| Compound | Symmetry | Case | Functional | Remark | Hole effective mass (harmonic mean over directions) [mₑ] |
|---|---|---|---|---|---|
| SnGeSSe | Pmc21, No. 26 | - | LDA | - | 0.450 |
| Tl2SnGeCl6 | Pm | - | r²SCAN | doubtful | 1.125 |
| marcasite-type RuP2 | - | - | TPSS | doubtful | 0.319 |
| Sr2HfZrO6 | P21/c | +2.4% biaxial strain in the (001) plane | LDA | doubtful | 7.888 |